Computed values

According to ωB97M-V/C-PCM//B3LYP-D4, Si-N bond breaking by acid hydrolysis (H3O⁺ in water, Si3N4 cluster model Si(NH2)3-NHSiF3) (3 additional explicit H₂O, etchant at 1 mol L⁻¹, associative reaction path) (remark: this method missed its lab check) has a relative Gibbs energy of TS4 (3 H transfers, 25 °C, separated reactants taken as zero) of -17.1 kJ mol⁻¹, a free energy of the adduct INT4 relative to the isolated reactants at 25 °C of -104.7 kJ mol⁻¹, a Gibbs energy of the fifth transition state relative to the separated reactants (Si-N breaks and H transfer, 25 °C) of 3.6 kJ/mol and a ΔGPC relative to isolated reactants (T = 25 °C) of -106.4 kJ mol⁻¹. At the rev-vdW-DF2//r²SCAN+rVV10 level, the reaction N-H* + MoO2Cl2 → N-MoO2Cl* + HCl at a full inhibitor layer of CF3C2H4SH (bound by CF3C2H4SH + NH2* → C3H4SF3* + NH3; 3.4 per nm²), less one molecule per cell, on NH2/NH-terminated amorphous Si3N4 (4.3 NH2/nm², 4.3 NH/nm²) (1.16 nm² supercell) (remark: not checked against measurements; a lower path may exist; its edge-sharing tetrahedra may be unusually reactive; one patch of a glass that a learned potential made; the reference layer relaxed to a lower form; the slab has a lower form) shows a TS energy relative to separated reactants of 0.30 eV and an activation energy from the adsorbed state of 0.97 eV.